DFT results

## V2Ti, (110) film, thickness ~9 Å, Sc replacing the outermost Ti atoms
MS-PBEl results
work function: 3.81 eV

## CuAuBa2, (11-20) film, thickness ~9 Å, Hg replacing the outermost Au atoms
vdW-DF-cx results
remark: doubtful
work function: 1.45 eV

## RhRuTaGe, (100) film, thickness ~8 Å, Pt replacing the outermost Rh atoms
rev-vdW-DF2 results
work function: 4.96 eV

## Sn2Ir2Ba, (010) film, approximately 12 Å thick, indexed in the unit cell of the ordered structure
SOGGA results
work function: 3.77 eV

## La3IrNi2Sn3 (space group P-62m), (10-10) surface, 12.8 Å film
BEEF-vdW results
work function: 2.93 eV

## InAu2SbBi2, (11-20) film, slab thickness of about 9 Å, indexed in the ordered cell, In atoms nearest the surface replaced with Ag
SG4 results
work function: 4.08 eV

## WNbHf2C4(010) (space group C2/m), slab thickness = 6.3 Å
TASK results
work function: 2.96 eV

## Rh4YMgSb2(11-20) (space group R-3m), slab thickness = 11.1 Å
hybrid DFT (HSE06) results
work function: 3.93 eV

## ordered Ge2.5Si1.5C(100) (space group Imm2), slab thickness = 3.6 Å
DFT (LDA) results
remark: doubtful
work function: 4.48 eV

## Au2Ca4Ge(0001) (space group R-3m), slab thickness = 16.5 Å
DFT (PBEsol) results
work function: 2.64 eV

## Y3Te2S2(001) (space group C2/m), slab thickness = 14.4 Å
DFT (PBEsol) results
work function: 4.29 eV

## AlCo2Fe2(10-11) (space group R-3m), slab thickness = 9.9 Å
TM results
work function: 4.14 eV

## NiBa2O4(001) (space group I4/mmm), slab thickness = 19.3 Å
DFT (PBEsol) results
work function: 3.09 eV

## Rh3Cu7 (space group C2/m), (110) surface, 3.5 Å film
r2SCAN+D3(BJ)-ATM results
work function: 4.78 eV

## Cu2SrAs2, (100) film, slab thickness of about 11 Å, indexed in the ordered cell, Cu atoms nearest the surface replaced with Pd
DFT (PBEsol) results
work function: 4.11 eV

## Al3AuY3Si2(10-10) (space group P-62m), slab thickness = 12.0 Å
DFT (r2SCAN) results
work function: 2.86 eV

## TiSiSb, (100) film, approximately 9 Å thick, indexed in the unit cell of the ordered structure
hybrid DFT (HSE06) results
work function: 4.32 eV

## TlPdGd(10-10) (space group P-62m), slab thickness = 20.0 Å
hybrid DFT (HSE06) results
work function: 3.37 eV

## In3ZnAg3(0001) (space group P6_3/mmc), slab thickness = 11.1 Å
HISS results
work function: 4.19 eV

## AgCa2(100) (space group I4/mmm), slab thickness = 7.3 Å
r2SCAN+SOC results
work function: 2.96 eV

## CuRu2Ti3(110) (space group P4/mmm), slab thickness = 8.6 Å
vdW-DF3-opt2 results
work function: 4.62 eV

## Zn4Cu2Mg(0001) (space group R-3m), slab thickness = 6.2 Å
PBEsol+D3(BJ) results
work function: 4.32 eV

## AuPdLaGe2(100) (space group P4/nmm), slab thickness = 4.4 Å
hybrid DFT (HSE06) results
work function: 4.15 eV

## Al3Cu2Ni2(11-20) (space group R3m), slab thickness = 4.0 Å
AM05 results
work function: 4.12 eV